[r2SCAN+D4] Sr3Bi2S4Te2 (R-3m) (remark: doubtful: it includes the strain energy of another functional's geometry): formation energy = -1.5 eV/atom
[PET-OMAD-S (machine-learned potential)] NbVB4 (Pmmm, orthorhombic), 1/1 superlattice: VRH shear modulus G = 197.6 GPa, Young's modulus (Voigt–Reuss–Hill average) = 466.9 GPa, Hill-averaged Poisson ratio = 0.181, polycrystalline longitudinal sound velocity = 9.098 km/s, S-wave velocity of the polycrystalline material = 5.676 km/s, elastic-constant Debye temperature TD = 914.4 K
[r2SCAN+rVV10] HfRuGa5 (P4/mmm, tetragonal): formation energy = -0.4 eV/atom
[PBEsol] Nb2TiNi (P4mm, tetragonal): formation energy = -0.1 eV/atom